Calculated properties

Crystal	Space group	System	Theory	Result
GeSiC₂	P4̄m2, No. 115	(001) in-plane biaxial strain of +2.4%	PET-OMAD-S (machine-learned potential)	volume 11 Å³ per atom
ScNi₄Zn	F4̄3m, No. 216	-	DFT-r2SCAN	energy of formation -0.4 eV per atom